At the r²SCAN+rVV10 level, BaCl4Tl2 (space group I4/mmm) shows an energy of formation of -1.95 eV/atom.
According to r²SCAN+rVV10, ClO5ReTc (space group P4/nmm) has an energy of formation of -1.52 eV/atom.
According to DFT-r2SCAN, B2Ir2Ru (space group P-6m2) has a net moment of 0.00 μB/atom.
According to r²SCAN+U, NiVO(PO4) (space group C2/m) has an energy of formation of -2.25 eV/atom.